DFT results

ferroelectric orthorhombic phase of HfO2 with 6.25% Ce on cation sites, the dopants filling neighbouring cation layers perpendicular to [010] one after another, Hf30Ce2O64 cell relaxed to zero stress, spatially uniform P reversal passing through the tetragonal configuration; r2SCAN+rVV10; V‡ per cation site 33.61 Å^3; calculated band gap (at the transition state) 2.7 eV
α-cristobalite SiO2(101) with 4.9 single silanols per nm², reaction O-Hf(NEt2)3* → O-Hf(NHEt)(NEt2)2* + CH2=CH2 (alkene elimination; following O-H* + Hf(NEt2)4 → O-Hf(NEt2)3* + HNEt2; the grafted Hf is bonded to one O and one OH of the surface), 1.63 nm² cell; HSE06-D3(BJ)//r2SCAN+rVV10 (remark: not checked against measurements); forward barrier from an intermediate state 2.72 eV; E_a,rev (from an intermediate) 1.38 eV
diamond cubic Si (Fd-3m), interstitial Mo, neutral; r2SCAN; nearest-neighbor Mo–Si distance 2.43 Å; bond-stretching force constant k between Mo and its nearest Si neighbor 5.9 eV/Å²; d(Mo–Si) for the 2nd–4th nearest Si atoms 2.44 Å; radial force constant k_r between Mo and each of the 2nd to 4th closest neighbouring Si atoms 5.9 eV/Å²; Mo–Si distance (5th to 10th nearest Si atoms) 2.75 Å; radial spring constant between molybdenum and the 5th to 10th closest silicon atoms 2.8 eV/Å²
Ru(0001)-(2×2)-O (0.25 ML, hcp sites), reaction Ru(dmbd)(CO)3 → Ru(dmbd)(CO)2* + CO* (Ru(dmbd)(CO)3 = tricarbonyl(2,3-dimethylbutadiene)ruthenium), cell footprint 1.01 nm², gas pressure set to 10 Pa; transition-state theory on r2SCAN+rVV10 (remark: this method missed its lab check on sticking probabilities); k_B T² d ln k/dT for the reaction from the adsorbed state at 250 °C 0.51 eV; log10 of the attempt frequency for reaction from the adsorbed state in s⁻¹ at 250 °C 13.1; decadic logarithm of the rate coefficient in s⁻¹ for reaction out of the adsorbed state at 250 °C 8.2; decadic logarithm of the reverse reaction rate constant, k in s⁻¹, at 250 °C 6.7; lg(r_f / s⁻¹) per site, reverse reaction excluded, T = 250 °C 4.1
Mn–Fe pair (neutral atoms, isolated), lowest electronic state found, unrestricted calculation; scalar-relativistic LDA (remark: unlike r2SCAN's); N_α − N_β at R = 1.2 Å 1; N_α − N_β at R = 1.3 Å 1; N_α − N_β at R = 1.4 Å 1; N_α − N_β at R = 1.8 Å 5; N_α − N_β at R = 2 Å 3
Cl solute in the Σ19 (331)/[1-10] symmetrical tilt grain boundary of fcc Cu, solute coverage of one atom per 1.11 nm²; RPBE (remark: only its sign in r2SCAN was checked against measurements); Rice-Wang embrittlement energy per solute atom, signed negative for embrittlers and positive for cohesion enhancers, solute not redistributed after cleavage -2.61 eV
baddeleyite-type HfO2, complex of a missing hafnium atom and the hydrogen interstitial (v_Hf–H_i), charge -3, atom: O with 3 Hf at 2.03 to 2.15 Å, 2.4 Å from the defect; PBEsol ΔSCF on r2SCAN geometries (remark: such values missed their lab check); O 1s BE shift referenced to the same crystallographic site in the pristine host -1.33 eV; O 1s core-level shift with respect to the site-averaged pristine bulk value -1.09 eV
gas-phase reaction Ga(NH2)(NMe2)2 → Ga(NMe2)2 + NH2; PBE0-D3(BJ); Ga-N bond length to the leaving ligand in the reactant 1.819 Å; cumulative Wiberg-Mayer bond order of the leaving ligand to the remaining fragment 0.96; compliance-based force constant of the bond that breaks 298 N/m; sum of Bader atomic charges over the leaving ligand in the reactant -0.57 e; non-ZPE-corrected dissociation energy to fragments in their unrelaxed geometries 378 kJ mol⁻¹